Simulation summary

Within B3LYP-D4/C-PCM, the first intermediate in the aqueous cleavage of the In-O bond of In(OH)2(H2O)-OSi(OH)3 (a cluster model of a silicate of In) by H3PO4 (3 further explicit waters, etchant at 1 mol/L, a path on which the metal first binds the new group; at this point: with the bond whole and a new group other than water on the metal) is found to have a d(In–O) for the bond to the leaving group of 2.113 Å.